Calculations on Cu4CrSe5 (copper chromium selenide) (P-3m1, trigonal) with r2SCAN+rVV10 yield a formation enthalpy of -0.34 eV per atom.
Calculations on FeGa2Sn intermetallic (I-4, tetragonal) with DFT-r2SCAN yield a formation enthalpy of 0.00 eV per atom.
Calculations on Nb5CuB3 (C2/m) with DFT-r2SCAN yield a formation enthalpy of -0.55 eV per atom.
With r2SCAN+rVV10, we obtain for Co3In3P4 (cobalt indium phosphide) (Pm, monoclinic) a formation enthalpy of -0.33 eV per atom.
With DFT-r2SCAN, we obtain for Cu2O3 (copper oxide) (R-3c, rhombohedral) a formation enthalpy of -0.56 eV per atom.
Calculations on MnNi4Al6 (Immm) with DFT-PBEsol yield a formation enthalpy of -0.51 eV per atom.
Calculations on ScSiBi4 (P-3, trigonal) with r2SCAN+rVV10 yield a formation enthalpy of -0.17 eV per atom.
With DFT-r2SCAN, we obtain for Ca3MnN3 (calcium manganese nitride) (Cmcm, orthorhombic) a formation enthalpy of -1.04 eV per atom.
Calculations on AcThFe4Ge4 (actinium thorium iron germanide) (C2/m, monoclinic) with DFT-r2SCAN yield a formation enthalpy of -0.40 eV per atom.
Calculations on La2ZnS4 (Pnma) with r2SCAN+rVV10 yield a formation enthalpy of -2.02 eV per atom.
Calculations on Ti2V3P5 (Cmcm) with r2SCAN+rVV10 yield a formation enthalpy of -1.07 eV per atom.
With r2SCAN+rVV10, we obtain for AgC2Sb (Immm, orthorhombic) a formation enthalpy of 0.31 eV per atom.
Calculations on CaMn2Co5 intermetallic (R3m, rhombohedral) with DFT-r2SCAN yield a formation enthalpy of -0.05 eV per atom.
With DFT-r2SCAN, we obtain for Cs2HgPb intermetallic (Cmcm, orthorhombic) a formation enthalpy of -0.32 eV per atom.
With DFT-HSE06, we obtain for Pd3TiO5 (Cmmm) a formation enthalpy of -1.30 eV per atom.
Calculations on Ta5N3 (tantalum nitride) (Cmc21, orthorhombic) with DFT-r2SCAN yield a formation enthalpy of -1.08 eV per atom.
With r2SCAN+rVV10, we obtain for BiAsS3 (P1, triclinic) a formation enthalpy of -0.30 eV per atom.
Calculations on LiAgF6 (R-3) (no spin) with DFT-r2SCAN yield a formation enthalpy of -1.45 eV per atom.
Calculations on MnFe3F12 (manganese iron fluoride) (C2/c, monoclinic) with r2SCAN+U yield a formation enthalpy of -2.66 eV per atom.
Calculations on Mn2Ga3 intermetallic (I4/mmm, tetragonal) with DFT-r2SCAN yield a formation enthalpy of -0.12 eV per atom.
With r2SCAN+rVV10, we obtain for Cd2AsSe4F (P1, triclinic) a formation enthalpy of -0.68 eV per atom.
With r2SCAN+rVV10, we obtain for Al2SnO4 (P21/c) (no spin) a formation enthalpy of -2.79 eV per atom.
Calculations on ZrN (P63/mmc) (no spin) with DFT-r2SCAN yield a formation enthalpy of -1.81 eV per atom. Experimentally, ZrN (cubic, Fm-3m) has a formation enthalpy of -366 kJ/mol.
Calculations on V2Cr3Si (vanadium chromium silicide) (P-3m1, trigonal) with DFT-r2SCAN yield a formation enthalpy of -0.23 eV per atom.
Calculations on SrCO3 (P62) with DFT-r2SCAN yield a formation enthalpy of -2.25 eV per atom. In the lab, SrCO3 (strontianite, Pnma) shows a formation enthalpy of -1218.7 kJ/mol (298 K).
Calculations on KGeSe3 (Cc, monoclinic) with DFT-r2SCAN yield a formation enthalpy of -0.72 eV per atom.
With DFT-HSE06, we obtain for Ga2NbO5 (gallium niobium oxide) (P-1, triclinic) a formation enthalpy of -2.19 eV per atom.
With DFT-r2SCAN, we obtain for Mn2AlGe2 (manganese aluminum germanide) (Cmmm, orthorhombic) a formation enthalpy of -0.13 eV per atom.
Calculations on La3NbS5 (C2/m) with r2SCAN+rVV10 yield a formation enthalpy of -2.15 eV per atom.
With r2SCAN+rVV10, we obtain for BiNbSb2Te6 (P3, trigonal) a formation enthalpy of -0.24 eV per atom.
With r2SCAN+U, we obtain for FeF3 (P4332) a formation enthalpy of -2.55 eV per atom. Measurements on FeF3 (trigonal, R-3c) find a formation enthalpy of -1042 kJ/mol.
Calculations on Sr2SnTcO6 (P21/c) with DFT-HSE06 yield a formation enthalpy of -2.27 eV per atom.